{"compound": "Ga2O3 in the amorphous state", "system": "one N2 molecule, at one cell's bottleneck, in a ring of 5 Ga and 5 O atoms, centred 1.44 Å from the nearest atom of the undisturbed glass, closest contact N to Ga 2.26 Å", "method": "r²SCAN on r²SCAN+rVV10 geometries", "remark": "not checked against measurements; a learned potential made the glass; bonds of the glass change; for the intact gas, which may also react with the glass; a lower path may be missing", "gas permeation barrier, taken as the maximum insertion energy along the easiest path through the glass with respect to the free gas [eV]": 4.17, "overall diffusion barrier along the optimal minimum-energy path (MEP) through the glass, referenced to the lowest-energy site [eV]": 2.93}
{"compound": "supported Re_6 cluster on 1L PtSe2 (1T polytype)", "method": "r²SCAN+rVV10", "remark": "this method missed its lab check; reactions weren't searched for, so a lower one may exist", "relative energy of the surface-bond-cleaving geometry versus the lowest-lying intact geometry [eV]": -8.36}